Calculations on gaseous YCl2(NiPr2)⁺ (doublet, cation of: dichloro(diisopropylamido)yttrium) with ωB97X-D3(BJ) yield a Hirshfeld charge q(Y) of 0.79 e, a Hirshfeld charge on each Cl atom of -0.25 e, a Hirshfeld group charge of the N(i-Pr)₂ ligand of 0.71 e, an Y Hirshfeld spin population of 0.03, a Hirshfeld spin population per Cl atom of 0.01 and a spin population on the N(iPr)2 ligand (Hirshfeld) of 0.95. With ωB97X-D3(BJ), we obtain for gaseous YH(tBu)2⁻ (doublet, rearranged, anion of: bis(tert-butyl)hydridoyttrium) a Hirshfeld charge q(Y) of 0.12 e and an Y Hirshfeld spin population of 0.82. With ωB97X-D3(BJ), we obtain for gaseous YCp2Br⁻ (doublet, anion of: bromobis(cyclopentadienyl)yttrium) a Hirshfeld charge q(Y) of 0.29 e, a Hirshfeld charge of each Cp ring of -0.44 e, a Hirshfeld charge q(Br) of -0.42 e, an Y Hirshfeld spin population of 0.67, a Hirshfeld spin population on each cyclopentadienyl ligand of 0.16 and a Br Hirshfeld spin population of 0.02.